DFT results

## ZnBe3Se4 (zinc beryllium selenide) in P-43m, point defect V_{Zn}
r2SCAN with HSE06 band edges results
remark: further charges may be stable
(+2/0) transition level above the valence band: 0.15 eV
(+2/0) transition level below the conduction band: 3.41 eV
(-1/-2) double acceptor level above the valence band: 1.41 eV
(-1/-2) double acceptor level below the conduction band: 2.15 eV

## HfSiO4 in I41/amd, N on O's site
DFT (r2SCAN) results
(+2/+1) double donor level above the valence band: 0.16 eV
(+1/0) donor level above the valence band: 0.56 eV
(0/-1) acceptor level above the valence band: 1.80 eV